{"formula": "the reaction SiHBr* → SiH* + Br* on Si-terminated TiSi(210) (axes b < c < a)", "xc": "harmonic transition-state theory on RPBE//rev-vdW-DF2", "log10 of the forward rate constant in s⁻¹ (200 °C)": 11.1, "log10 of the forward rate constant in s⁻¹ (300 °C)": 11.4, "log10 of the forward rate constant in s⁻¹ (400 °C)": 11.6, "log10 of the backward rate constant in s⁻¹ (300 °C, per site at unit coverages)": 10.8}
{"formula": "ruthenium aluminide", "sg": "Pm-3m", "case": "Ag-for-Al substitution (Ag_Al)", "xc": "RPBE", "remark": "not checked against measurements", "formation energy relative to that of Ag's most stable site (extreme Ru-rich limit, where a native defect costs no energy) [eV]": 0.72, "formation energy relative to that of Ag's most stable site (extreme Al-rich limit, where a native defect costs no energy) [eV]": 2.80, "formation energy relative to that of Ag's most stable site (chemical potentials midway between their two extremes) [eV]": 1.76}